We ran GW (G0W0@r²SCAN) on MgCd4Se5 in R3m and found that its calculated band gap is 1.84 eV. When CrMo3Ru2 in R-3m (-2.4% biaxial strain in the (11-20) plane) is calculated with PBEsol, the calculated band gap is 0.00 eV. When Ga2AlP3 in I-4m2 is calculated with evGW0@r²SCAN, the calculated band gap is 2.37 eV. When Cu4Ge2SeSTe4 in Cm is calculated with HSE12s+SOC, the calculated band gap is 0.00 eV. When Ge6SiO8 in F-43m (on the lattice of Sn6SiO8) is calculated with HSE06, the calculated band gap is 3.84 eV. We ran HSE06 on TaNiCu4 in F-43m (on the lattice of TaPtCu4) and found that its calculated band gap is 0.00 eV. When Rb2PtSe2 in Immm is calculated with PBEsol, the calculated band gap is 0.92 eV. When rutile GeO2 in P42/mnm (+2.4% uniaxial strain along [110], other dimensions held) is calculated with r2SCAN, the calculated band gap is 2.15 eV. Measurements on unstrained GeO2 (rutile, P42/mnm) find a band gap of 4.68 eV. When GeSi3C6 in Cm (at 5 GPa) is calculated with HSE06, the calculated band gap is 0.00 eV. We ran r2SCAN on AlSbO2 in C2/m and found that its calculated band gap is 0.00 eV. When TiRu3RhAl3 in Amm2 is calculated with HSE06, the calculated band gap is 0.00 eV. We ran HSE12s on Mg2Zn2S3Se in P3m1 (+2% uniaxial strain along [11-20], other dimensions held) and found that its calculated band gap is 2.97 eV. When Li2Hg2PSb in R3m (-1.5% uniaxial strain along [1-100], other dimensions held) is calculated with HSE06, the calculated band gap is 0.00 eV. When CsZnInBr5Cl in P1 is calculated with HSE06, the calculated band gap is 4.02 eV. When K3RbF4 in Cmmm is calculated with r2SCAN, the calculated band gap is 6.70 eV. When MgLa2SiO6 in R-3 (on the lattice of MgY2SiO6) is calculated with HSE06, the calculated band gap is 5.37 eV.